Computed values

Cr4CoMgO8 (F-43m, No. 216) by the spin-polarised Bethe-Salpeter equation (on G0W0's levels from HSE06) -> lowest d–d excitation energy from the Bethe–Salpeter equation 0.43 eV